Simulation summary

SrTeO$_3$ (P2$_1$/c) / r2SCAN / Sr root mean square displacement (1D RMSD) at 0 K 0.042 Å / Te root mean square displacement (1D RMSD) at 0 K 0.036 Å / O root mean square displacement (1D RMSD) at 0 K 0.066 Å
BaMn(PO$_4$)F$_2$ (P2$_1$/c) / r2SCAN+U / Ba root mean square displacement (1D RMSD) at 0 K 0.039 Å / Mn root mean square displacement (1D RMSD) at 0 K 0.039 Å / P root mean square displacement (1D RMSD) at 0 K 0.041 Å / O root mean square displacement (1D RMSD) at 0 K 0.061 Å / F root mean square displacement (1D RMSD) at 0 K 0.064 Å
BiCrO$_3$ (C2/c) / r2SCAN+U / Bi root mean square displacement (1D RMSD) at 0 K 0.031 Å / Cr root mean square displacement (1D RMSD) at 0 K 0.035 Å / O root mean square displacement (1D RMSD) at 0 K 0.057 Å
CaPd(BO3)2 (R-3) / r2SCAN / Ca root mean square displacement (1D RMSD) at 0 K 0.047 Å / Pd root mean square displacement (1D RMSD) at 0 K 0.029 Å / B root mean square displacement (1D RMSD) at 0 K 0.051 Å / O root mean square displacement (1D RMSD) at 0 K 0.055 Å
AgMgCrF$_6$ (P-31c) / r2SCAN+U / Ag root mean square displacement (1D RMSD) at 0 K 0.047 Å / Mg root mean square displacement (1D RMSD) at 0 K 0.054 Å / Cr root mean square displacement (1D RMSD) at 0 K 0.043 Å / F root mean square displacement (1D RMSD) at 0 K 0.065 Å
zinc-blende GaN / r2SCAN / Ga root mean square displacement (1D RMSD) at 0 K 0.035 Å / N root mean square displacement (1D RMSD) at 0 K 0.048 Å
C$_2$H$_2$O$_4$Pb (P2$_1$2$_1$2$_1$) / r2SCAN+rVV10 / Pb root mean square displacement (1D RMSD) at 0 K 0.038 Å / H root mean square displacement (1D RMSD) at 0 K 0.154 Å / C root mean square displacement (1D RMSD) at 0 K 0.066 Å / O root mean square displacement (1D RMSD) at 0 K 0.074 Å
zinc-blende ZnSe (F-43m) / r2SCAN / Zn root mean square displacement (1D RMSD) at 0 K 0.048 Å / Se root mean square displacement (1D RMSD) at 0 K 0.042 Å
Rb (Im-3m) / r2SCAN (remark: At 298 K the displacement of Rb is too large for harmonic theory to hold) / Rb root mean square displacement (1D RMSD) at 0 K 0.088 Å
CsAl(NH$_2$)$_4$ (P4/n) / r2SCAN+rVV10 / Cs root mean square displacement (1D RMSD) at 0 K 0.051 Å / Al root mean square displacement (1D RMSD) at 0 K 0.056 Å / N root mean square displacement (1D RMSD) at 0 K 0.081 Å / H root mean square displacement (1D RMSD) at 0 K 0.151 Å
NiPS3 (C2/m) / r2SCAN+rVV10 / Ni root mean square displacement (1D RMSD) at 0 K 0.047 Å / P root mean square displacement (1D RMSD) at 0 K 0.045 Å / S root mean square displacement (1D RMSD) at 0 K 0.051 Å
Ni$_2$PdTiO$_6$ (R3) / r2SCAN+U / Ni root mean square displacement (1D RMSD) at 0 K 0.038 Å / Pd root mean square displacement (1D RMSD) at 0 K 0.028 Å / Ti root mean square displacement (1D RMSD) at 0 K 0.039 Å / O root mean square displacement (1D RMSD) at 0 K 0.052 Å
Rb$_2$Pt(CN)$_4$ (Imma) / r2SCAN / Rb root mean square displacement (1D RMSD) at 0 K 0.058 Å / Pt root mean square displacement (1D RMSD) at 0 K 0.043 Å / C root mean square displacement (1D RMSD) at 0 K 0.070 Å / N root mean square displacement (1D RMSD) at 0 K 0.086 Å
Ba12FeSi3S20 (Pm) / r2SCAN+rVV10 / Ba root mean square displacement (1D RMSD) at 0 K 0.041 Å / Fe root mean square displacement (1D RMSD) at 0 K 0.044 Å / Si root mean square displacement (1D RMSD) at 0 K 0.047 Å / S root mean square displacement (1D RMSD) at 0 K 0.057 Å
TlRe3Se4Cl2 (P-1) / r2SCAN+rVV10 / Tl root mean square displacement (1D RMSD) at 0 K 0.051 Å / Re root mean square displacement (1D RMSD) at 0 K 0.027 Å / Se root mean square displacement (1D RMSD) at 0 K 0.040 Å / Cl root mean square displacement (1D RMSD) at 0 K 0.058 Å
AgAlSiSe$_4$ (I-4) / r2SCAN+rVV10 / Ag root mean square displacement (1D RMSD) at 0 K 0.051 Å / Al root mean square displacement (1D RMSD) at 0 K 0.054 Å / Si root mean square displacement (1D RMSD) at 0 K 0.049 Å / Se root mean square displacement (1D RMSD) at 0 K 0.045 Å